Formula, Space group, System, Theory, Remark, Result
AlSCl, "R3m, rhombohedral", -, rev-vdW-DF2, -, volume 23.1 Å³/atom
BiCa2SbO6, "C2/m, monoclinic", -, Hartree-Fock+SOC, -, lowest optical phonon at the zone centre (negative if imaginary) 59.99 cm⁻¹
La2Pt2Hg, Immm, on the lattice of La2Pt2Zn, PBEsol, without LO-TO splitting, highest zone-center phonon 174 cm-1
HfCs2Cl4Br2, "C2/m, monoclinic", -, r2SCAN, -, volume 33.1 Å³/atom
Sn3GeS8, P1, -, PBEsol, -, mean electronic relative permittivity 6.928; long-wavelength refractive index (mean over directions) 2.632
CdCaGe, "P4/nmm, tetragonal", -, PBEsol, -, bulk modulus 54 GPa
Cd3Mg3SeTe5, "P3m1, trigonal", -, PBEsol, -, volume 32.6 Å³/atom
Zn2Si, "R-3m, rhombohedral", -, r2SCAN, -, formation energy 0.27 eV/atom
lanthanum yttrium oxide, "P2_1/m, monoclinic", -, r2SCAN, without LO-TO splitting, highest zone-center phonon 600 cm-1
MoSrSe4, "I4_1/a, tetragonal", -, LDA+U, doubtful: the gap is so narrow that the bands may be inverted, hole mass (harmonic mean over directions) 0.727 m_e
VZrHf2N4, "P3m1, trigonal", on the lattice of Hf2ZrTaN4, PBEsol, -, resistivity from phonons at 300 K (in the basal plane) 129.7 μΩ cm; resistivity from phonons at 300 K (along c) 44.84 μΩ cm; electron-phonon coupling constant λ 0.696; electrons' mean free path at 300 K 2.209 nm
Ag2InGaO4, R-3m, 1 + 1 superlattice, r2SCAN, -, volume 13.3 Å³/atom
In3Hg2Na3Te8, "P-4, tetragonal", at 1.5 GPa, MACE-MPA-0 (machine-learned potential), without LO-TO splitting, highest zone-center phonon 201 cm-1
ordered Ba0.5Sr0.5F, "R-3m, rhombohedral", "+3% biaxial strain in the (0001) plane, other dimensions held", BLYP, -, lowest optical phonon at the zone centre (negative if imaginary) 61.54 cm⁻¹
Sn3RhIr2Mg3, "P-62m, hexagonal", on the lattice of Mg3Ir2RhGa3, HSE06, -, calculated band gap 0.00 eV
zinc oxide, -, +4.5% shear strain between [1-100] and [11-20], HSE06, -, mean distance to the nearest neighbour 1.977 Å; shortest distance from Zn to its first shell of neighbours 1.977 Å; longest distance from Zn to its first shell of neighbours 1.987 Å